CaZrAs2O8 (space group No. 119) / HSE06 / lattice thermal conductivity in HSE06 at 300 K in the best direction: 10.79 W/(m K)
Ga3Ni4Sc2 (space group No. 64), (110) facet, no spin / r2SCAN / work function: 4.14 eV
ZnCd2MgTe4 (space group No. 121), (103) facet / r2SCAN / surface energy: 0.45 J/m²
BeTe (space group F-43m) / r2SCAN / lattice thermal conductivity along a at 300 K by the Boltzmann equation in r2SCAN: 77.25 W/(m K) / lattice thermal conductivity along b at 300 K by the Boltzmann equation in r2SCAN: 77.25 W/(m K) / lattice thermal conductivity along c at 300 K by the Boltzmann equation in r2SCAN: 77.25 W/(m K) / free path beyond which half of the heat is carried at 300 K by the Boltzmann equation in r2SCAN: 161.9 nm / mean lattice thermal conductivity with one isotope of each element at 300 K by the Boltzmann equation in r2SCAN: 152.78 W/(m K) / share of the heat-carrying phonons' scattering that is by four-phonon collisions at 300 K by the Boltzmann equation in r2SCAN: 10.1 %
Y3AuAl3 (space group C2/m) / r2SCAN / computed band gap: 0.00 eV
Pd6MnTa (space group No. 123), (112) facet / r2SCAN / surface energy: 1.80 J/m²
HfK2F6 (space group No. 164) / r2SCAN0, of the electrons alone, at long wavelengths / birefringence: 0.010 / refractive index: 1.415; vs expt.: HfK2F6 (monoclinic, C2/c): refractive index = 1.461 (single crystal, greatest principal value)
InHgCuTe3 (space group No. 20) / HSE06+D3 / computed least direct gap: 0.81 eV / computed band gap with spin-orbit coupling: 0.54 eV / density: 6.93 g/cm³ / energy above competing phases: 2 meV/atom
Zr3Ba8Sb4O24 (space group No. 139) / HSE06 / volume: 14.5 Å³ per atom
NaInSe2 (space group R-3m) / r2SCAN+rVV10 / lattice thermal conductivity along a at 300 K by the Boltzmann equation in r2SCAN: 2.68 W/(m K) / lattice thermal conductivity along b at 300 K by the Boltzmann equation in r2SCAN: 2.68 W/(m K) / lattice thermal conductivity along c at 300 K by the Boltzmann equation in r2SCAN: 1.39 W/(m K) / free path beyond which half of the heat is carried at 300 K by the Boltzmann equation in r2SCAN: 7.1 nm / mean lattice thermal conductivity with one isotope of each element at 300 K by the Boltzmann equation in r2SCAN: 2.27 W/(m K) / share of the heat-carrying phonons' scattering that is by four-phonon collisions at 300 K by the Boltzmann equation in r2SCAN: 12.0 %
YZnSn (space group P63/mmc) / r2SCAN / bulk modulus: 71 GPa
Pb3Pa (space group No. 221) / r2SCAN / magnetic moment: 0.00 μB per atom
anti-CdI2-type Ti2O / PBEsol with the coupling to phonons / Sommerfeld coefficient γ: 3.05 mJ/(mol K²)
GaNbRh2 (space group No. 139) / r2SCAN / computed band gap: 0.00 eV
LiGe3SbTe5 (space group No. 160), temperature: 600, bands: hse06, carriers: holes, doping: 19 / AMSET without the carriers' screening of phonons (r2SCAN's bands fitted to HSE06's, with spin-orbit coupling) / share of polar phonons in the pure crystal's scattering of holes at 600 K: 82 % / rate at which polar phonons scatter holes in the pure crystal at 600 K: 84.6 per ps / conductivity with 10¹⁹ holes per cm³ at 600 K by AMSET: 66 S/cm / Seebeck coefficient with 10¹⁹ holes per cm³ at 600 K by AMSET: 323 μV/K
SnMg2GeP4 (space group No. 82) / DD-r2SCANH with spin-orbit coupling / excess of the least direct gap over the band gap by DD-r2SCANH: 0.00 eV
Sc2SrO4 (space group No. 227) / r2SCAN / volume: 14.2 Å³ per atom
GeAsTe2 (space group P4/mmm) / r2SCAN+rVV10 / bulk modulus: 61 GPa
CdDyKTe3 (space group No. 63) / r2SCAN+rVV10 / formation energy: -1.25 eV per atom
NbTi3N4 (space group No. 221) / r2SCAN / density: 6.18 g/cm³ / energy above competing phases: 61 meV/atom / cohesive energy: 6.68 eV/atom / states at Fermi level: 0.43 per eV per atom
KRh2P2 (space group I4/mmm) / r2SCAN / shear modulus: 37 GPa / Young's modulus: 92 GPa
Ac4GeSe3 (space group I4/mmm) / r2SCAN / formation energy: -1.93 eV per atom
In3MgSc5 (space group No. 193), (10-10) facet / PBEsol / surface energy: 1.26 J/m²
alpha-ThSi2-type LaGe2, (103) facet / r2SCAN / work function: 4.02 eV